Computed values

BiMg2TaO6 (R3) by r2SCAN => self-trapping energy of the hole polaron 0.74 eV, energy of the self-trapped hole level above the valence band maximum 1.69 eV
ZnBeO2 (Pna21) by r2SCAN => self-trapping energy of the hole polaron 0.21 eV, energy of the self-trapped hole level above the valence band maximum 0.68 eV
triclinic TlGa9(OH)10F20 (No. 2) by r2SCAN => self-trapping energy of the hole polaron 1.47 eV, energy of the self-trapped hole level above the valence band maximum 3.25 eV
Na3SbO4 (P2/c) by r²SCAN+rVV10 => self-trapping energy of the hole polaron 1.00 eV, energy of the self-trapped hole level above the valence band maximum 2.33 eV
monoclinic Na2Sr4(O2)5 (No. 14) by r2SCAN => self-trapping energy of the hole polaron 1.31 eV, energy of the self-trapped hole level above the valence band maximum 2.83 eV
Na3HI2 (Cmcm) by r2SCAN => self-trapping energy of the hole polaron 0.94 eV, energy of the self-trapped hole level above the valence band maximum 4.47 eV
Ba6In2O8(O2) (I4/m) by r2SCAN => self-trapping energy of the hole polaron 0.81 eV, energy of the self-trapped hole level above the valence band maximum 1.87 eV
zircon-type ZrSiO4 by r2SCAN => self-trapping energy of the hole polaron 0.32 eV, energy of the self-trapped hole level above the valence band maximum 1.27 eV
monoclinic Mg2V2O7 (magnesium pyrovanadate) (No. 15) by r2SCAN => self-trapping energy of the hole polaron 0.58 eV, energy of the self-trapped hole level above the valence band maximum 1.49 eV
monoclinic yttrium orthoborate by r2SCAN => self-trapping energy of the hole polaron 0.71 eV, energy of the self-trapped hole level above the valence band maximum 2.12 eV
La2SmO3I3 (Cmme) by r²SCAN+rVV10 => self-trapping energy of the hole polaron 0.17 eV, energy of the self-trapped hole level above the valence band maximum 0.97 eV
SnSi2O6 (C2/c) by r2SCAN => self-trapping energy of the hole polaron 0.81 eV, energy of the self-trapped hole level above the valence band maximum 2.42 eV, STH level depth on oxygen 2.42 eV
palmierite-type barium orthovanadate by r2SCAN => self-trapping energy of the hole polaron 0.58 eV, energy of the self-trapped hole level above the valence band maximum 1.49 eV
Mg3Si2S6 (P-31c) by r2SCAN => self-trapping energy of the hole polaron 0.26 eV, energy of the self-trapped hole level above the valence band maximum 0.87 eV
tetragonal Zn(NH2)2 (No. 122) by r2SCAN => self-trapping energy of the hole polaron 0.68 eV, energy of the self-trapped hole level above the valence band maximum 1.40 eV
monoclinic Rb2CeO3 (No. 12) by r2SCAN => self-trapping energy of the hole polaron 0.63 eV, energy of the self-trapped hole level above the valence band maximum 1.83 eV